Simulation summary

crystal, symmetry, functional, remark, total magnetic moment per atom [μB/atom]
NiTeO3, Pnma, r²SCAN+U, -, 0.0
CaY4PtAu9, I4mm, r²SCAN, -, 0.0
GdScWO6, Pna21, HSE06, the magnetic order is undecided, 0.0
Li2CaTe2, P-3m1, r²SCANh, -, 0.0
GaSnNbO6, I-4, r²SCAN, -, 0.0
WO3 (tungstia), C2, r²SCAN, -, 0.0
LiInGaAsS2, Imm2, r²SCAN, -, 0.0
Sn2OIF, P21/m, r²SCAN, -, 0.0
BaSr3Al2Ir2SbAsO6, P4mm, r²SCAN, -, 0.0
K4CuIn5Se10, C2, r²SCAN+rVV10, -, 0.0
LaSnSe, P4/nmm, rev-vdW-DF2, -, 0.0
(ClF2)(BF4), Amm2, r²SCAN+rVV10, -, 0.0
LiGaSiAs2Te, Cc, r²SCAN+rVV10, -, 0.0
Cu2BN, P-3m1, r²SCAN, -, 0.0
Cd2PI, P41212, r²SCAN, -, 0.0
Hf3TiB4N2, P-6m2, PBEsol, -, 0.0
Ba2BiAlTe5, Pnma, r²SCAN, -, 0.0
Al2Ti2SnSi2O13, P312, r²SCAN, -, 0.0
CsTl3Sn4S6, P21, r²SCAN+rVV10, -, 0.0
Ba2HfTiO6, P4/mmm, r²SCAN, -, 0.0
AgAlSe2 (silver aluminium diselenide), P212121, r²SCAN, -, 0.0
MgGa2Ge2, P-3m1, r²SCAN+rVV10, -, 0.0
tetragonal bismuth(III) oxyiodide, -, r²SCAN+rVV10, -, 0.0
TiTaIrPtGe2, Pmc21, HSE06, -, 0.0